non-crystalline Al<sub>2</sub>O<sub>3</sub> with 7.2 surface OH groups per square nanometer, reaction C2H2N3* + H2 → triazole + H* at a full inhibitor layer of 1,2,4-triazole (bound by triazole + OH* → C2H2N3* + H2O; 2.7 per nm²), 1.11 nm² cell by r2SCAN+rVV10 (remark: one patch of a glass that a learned potential made; the slab has a lower form) -> length of the new H-Al bond in the product 1.65 Å